First-principles data

## KMgAuSe2 (P2/c)
HSE06 hybrid DFT results
electron effective mass: 0.34 m_e

## Ga4PAs2Sb (P-4m2)
DFT (PBEsol) results
electron effective mass: 0.03 m_e

## LiNbO3-type MgTiO3 (R3c)
SCAN results
remark: doubtful
electron effective mass: 1.85 m_e

## Ti3CO8 (P1)
DFT (PBEsol) results
remark: doubtful
electron effective mass: 3.19 m_e

## Li3VS2Se2 (Cmm2)
vdW-DF2 results
electron effective mass: 2.29 m_e

## MgSn2S2Se (I4/mmm)
DFT (PBEsol) results
remark: doubtful: two programs disagree under PBEsol
electron effective mass: 0.24 m_e

## Ba2SrS3 (P-3m1)
r2SCAN meta-GGA results
electron effective mass: 0.44 m_e

## Pb2TeI2 (R-3m)
r2SCAN+rVV10 results
electron effective mass: 0.25 m_e

## rock-salt KCl (Fm-3m), in the unit cell of TlCl
WC results
electron effective mass: 0.45 m_e
observed: unstrained KCl (Fm-3m): electron mass = 0.922 m_e (polaron mass, low temperature, cyclotron resonance)

## In2AlGaS2TeSe (Pm)
TASK results
electron effective mass: 0.39 m_e

## Zr3Pd4BiAs3 (I222)
HSE06 hybrid DFT results
electron effective mass: 0.39 m_e

## Cd3BiI3 (Pm)
HSE12s results
electron effective mass: 0.11 m_e

## CsRb2KS2 (P-4m2)
SCAN+rVV10 results
electron effective mass: 0.36 m_e

## K2AuCuTe2 (C2/m)
DFT (PBEsol) results
electron effective mass: 0.31 m_e

## CdSnBr6 (R-3)
BEEF-vdW results
electron effective mass: 0.36 m_e

## Sr4Te2BrCl3 (Cm)
r2SCAN+rVV10 results
remark: doubtful
electron effective mass: 0.51 m_e

## CaLaAgS3 (P21/m)
rSCAN results
electron effective mass: 0.52 m_e

## MgThI4Br2 (C2/m)
r2SCAN+D3(BJ) results
remark: doubtful
electron effective mass: 1.40 m_e

## CsBrF2 (Pnnm)
r2SCAN meta-GGA results
remark: doubtful
electron effective mass: 2.47 m_e

## In3AlSb2As2 (C2)
r2SCAN+SOC results
electron effective mass: 0.03 m_e

## AgAuCuTaTe4 (P222)
HSE06 hybrid DFT results
electron effective mass: 0.84 m_e

## Sc4Ga3N7 (R-3m)
vdW-DF2 results
electron effective mass: 0.32 m_e

## AgPO3 (C2/m)
DFT-LDA results
electron effective mass: 0.43 m_e

## V4Se4Br3Cl (Cm)
r2SCAN+D3(BJ) results
remark: doubtful
electron effective mass: 2.10 m_e